amorphous SiO$_{2}$ with 4.1 OH/nm², AsH3 adsorbed, 1.45 nm² cell by r2SCAN+rVV10 (remark: one patch of a glass that a learned potential made; the slab has a lower form) => change in the cell's dipole moment on adsorption (positive if its positive end points outward) 0.02 e Å, zero-point correction to the adsorption energy 0.05 eV, harmonic entropy of adsorption (250 °C, 1 bar) -123 J/(mol K)